Computed values

[DFT (r2SCAN)] Ag2MgGeTe4 (Pmn2_1, orthorhombic), temperature: 300: phonon thermal conductivity along the c axis at 300 K from r2SCAN Boltzmann transport calculations = 0.89 W/m·K
[DFT (r2SCAN)] Al2GeTe (I-42d, tetragonal), temperature: 300: phonon thermal conductivity along the c axis at 300 K from r2SCAN Boltzmann transport calculations = 21.44 W/m·K, increase in κL from natural abundance to isotopically pure at 300 K in r2SCAN = 5.5 %
[r²SCAN+rVV10] NaTaSe2 (P6_3/mmc, hexagonal), temperature: 300: phonon thermal conductivity along the c axis at 300 K from r2SCAN Boltzmann transport calculations = 3.90 W/m·K
[r²SCAN+rVV10] ordered TlIn0.5Ga0.5Te2 (I-42m, tetragonal), temperature: 300: phonon thermal conductivity along the c axis at 300 K from r2SCAN Boltzmann transport calculations = 0.86 W/m·K
[r²SCAN+rVV10] Na2AgBi (Cmcm, orthorhombic), temperature: 300: phonon thermal conductivity along the c axis at 300 K from r2SCAN Boltzmann transport calculations = 1.56 W/m·K
[DFT (r2SCAN)] Ag2BeSiTe4 (I-4), temperature: 300: phonon thermal conductivity along the c axis at 300 K from r2SCAN Boltzmann transport calculations = 1.44 W/m·K
[DFT (r2SCAN)] Li2CuVS4 (P-42m), temperature: 300: phonon thermal conductivity along the c axis at 300 K from r2SCAN Boltzmann transport calculations = 11.50 W/m·K
[DFT (r2SCAN)] ZnBe4Te5 (I-4, tetragonal), temperature: 300: phonon thermal conductivity along the c axis at 300 K from r2SCAN Boltzmann transport calculations = 22.06 W/m·K
[DFT (r2SCAN)] BaMg6Si2As2 (R-3m, rhombohedral), temperature: 300: phonon thermal conductivity along the c axis at 300 K from r2SCAN Boltzmann transport calculations = 3.04 W/m·K
[DFT (r2SCAN)] ordered Ga0.2Al0.8As (I-4, tetragonal), temperature: 300: phonon thermal conductivity along the c axis at 300 K from r2SCAN Boltzmann transport calculations = 44.61 W/m·K
[DFT (r2SCAN)] LaSbSiO6 (P6_322, hexagonal), temperature: 300: phonon thermal conductivity along the c axis at 300 K from r2SCAN Boltzmann transport calculations = 10.28 W/m·K
[DFT (r2SCAN)] KLuMg6Se4S4 (P-3m1, trigonal), temperature: 300: phonon thermal conductivity along the c axis at 300 K from r2SCAN Boltzmann transport calculations = 1.78 W/m·K
[DFT (r2SCAN)] rock-salt MgS, temperature: 300: phonon thermal conductivity along the c axis at 300 K from r2SCAN Boltzmann transport calculations = 17.01 W/m·K
[r²SCAN+rVV10] MgSb2 (I4_122, tetragonal), temperature: 300: phonon thermal conductivity along the c axis at 300 K from r2SCAN Boltzmann transport calculations = 4.24 W/m·K
[r²SCAN+rVV10] Cs2Cd3Te4 (Ibam, orthorhombic), temperature: 300: phonon thermal conductivity along the c axis at 300 K from r2SCAN Boltzmann transport calculations = 0.44 W/m·K
[DFT (r2SCAN)] NaAgIn2Se4 (R-3m, rhombohedral), temperature: 300: phonon thermal conductivity along the c axis at 300 K from r2SCAN Boltzmann transport calculations = 0.51 W/m·K